Calculated properties

Crystal	Symmetry	System	Method	Remark	Result
a-SiO2 with an OH site density of 4.1 sites/nm²	-	reaction C2H5O* → C2H4 + OH* at a full inhibitor layer of ethanol (bound by EtOH + OH* → C2H5O* + H2O; 3.4 per nm²), supercell area of 1.45 nm²	r2SCAN+rVV10	one patch of a glass that a learned potential made; the slab has a lower form	atoms-in-molecules (AIM) charge of the reacting O atom at the transition state -1.46 e; atoms-in-molecules (AIM) charge of the reacting H atom at the transition state 0.39 e
surface reaction Ti(CH3CH(CH2)CH3)F3(ads) → TiF3(ads) + CH3CH(CH2)CH3(ads) on Al-terminated Al3Ti(110)	-	-	rev-vdW-DF2	the saddle has no imaginary mode on a rigid slab; the program warned about an electronic state	Ti-C separation at the saddle point for the dissociating bond 3.84 Å; transition-state net Bader charge of the adsorbate -2.20 e; ZPVE correction to the forward barrier height -0.06 eV
a-InZnO (In:Zn = 1:3)	-	H atom (of a hydroxyl; nearest O at 0.995 and 1.72 Å; its O has Zn at 1.99 Å (which has 4 O), Zn at 2.01 Å (4 O), Zn at 2.02 Å (4 O)) at interstitial H (charge +1; as a hydroxyl; nearest metals Zn at 2.5 Å, Zn at 2.5 Å, Zn at 2.5 Å, Zn at 2.6 Å and Zn at 2.7 Å)	LAK on r2SCAN geometries	such values missed their lab check, which had only other elements; a learned potential made the glass	nuclear quadrupole coupling constant C_Q of ²H 0.206 MHz; EFG asymmetry parameter η 0.02
Zr5Sb3P	#193	after r2SCAN structural relaxation	r2SCAN	-	v_F (Fermi-surface average) 3.47 ×10⁵ m/s
amorphous HfO2 at zero adsorbate coverage	-	top Hf atom (originally bonded to 5 O) carrying 1 Me2amd (the surface has 1 H on its O atoms; Me2amd = N,N'-dimethylacetamidinate), cell area 1.19 nm²	r2SCAN+rVV10	one patch of a glass that a learned potential made	Bader atomic charge of Hf 2.70 e; total Bader charge of the ligands -0.59 e; outward atomic displacement of Hf 0.31 Å; smallest bond length linking the hafnium atom to the surface 2.07 Å; number of unbroken bonds between the Hf atom and the surface 5
W(C2H5)F2/W(110) adsorption system	-	-	RPBE//rev-vdW-DF2	the same calculation in rev-vdW-DF2 missed its lab check	formation energy (reference phases: W(s), CH4(g), HF(g), H2(g)) -0.02 eV
C	#227	sheared along [001] on (110), cell otherwise free to relax	PBEsol	-	shear component of the Cauchy stress at an imposed shear strain of 19.9% 92.2 GPa; shear component of the Cauchy stress at an imposed shear strain of 21% 92.7 GPa; shear component of the Cauchy stress at an imposed shear strain of 21.9% 90.3 GPa
amorphous In-Ga-Zn oxide (In:Ga:Zn = 1:1:4)	-	48 Zn atoms, defect-free, quenched sample 1	r2SCAN	not checked against measurements; a learned potential made the glass	mean initial-state Zn 1s BE shift of the 38 atoms with 4 O nearest neighbors (vs. the overall Zn mean) -0.01 eV; mean initial-state Zn 1s BE shift of the 9 atoms with 5 O nearest neighbors (vs. the overall Zn mean) -0.10 eV
4H-SiC	#186	vacancy–P complex (V_{Si}–P_{C}), h site of Si, k site of C, net magnetization 0 μB in the -1 charge state and 1 μB in the -2 charge state, -2 charge state in a metastable structure	HISS	the same atoms are lower as another defect; this method missed its lab check	double acceptor level (1−/2−) above E_v 2.69 eV; double acceptor level (1−/2−) below E_c 0.99 eV
TiReSi	#189	after r2SCAN structural relaxation	HSE06	-	v_F (Fermi-surface average) 4.71 ×10⁵ m/s
SiI3N(C(CH3)(NCH3))(CH3) adsorbed on Si-terminated MnP-type RhSi(011) (axes b < a < c)	-	-	rev-vdW-DF2	a lower, chelated state may have been missed	change in zero-point energy upon adsorption 0.02 eV; adsorbate net charge from Bader charge analysis -0.25 e; work-function difference between the surface with and without the adsorbate, one adsorbate per 1.58 nm² -0.68 eV; harmonic ν_max of the adsorbate 3048 cm⁻¹
a-GaZnO (Ga:Zn = 1:1)	-	O atom (bonded to 2 Ga and 1 Zn; 3.91 Å from the defect) at interstitial H (charge -1; as H on metal; nearest metals Ga at 1.6 Å, Ga at 2.2 Å, Ga at 3.0 Å, Zn at 3.1 Å and Zn at 3.3 Å)	LAK on r2SCAN geometries	such values missed their lab check; a learned potential made the glass; usually not the lowest form at this charge	NQCC C_Q for ¹⁷O 4.43 MHz